amorphous InGaZnO4 with a low mass density of 5.24 g cm⁻³, O atom (neighbours Ga at 1.81 Å (which has 4 O), Zn at 1.86 Å (4 O), In at 2.07 Å (6 O)), defect-free, quenched sample 1, 1 eV broadening, energy scale calibrated to ZnO's measured peak; r²SCAN with a full core hole (remark: such values missed their lab check; a learned potential made the glass); O K-edge absorption onset at a cross section of 0.25 Mb 532.36 eV; center of gravity of the O K-edge absorption from 528 to 548 eV 538.61 eV; O K-edge XAS peak position (1st of 2 peaks) 534.4 eV; O K-edge absorption peak energy (2nd of 2 peaks) 539.6 eV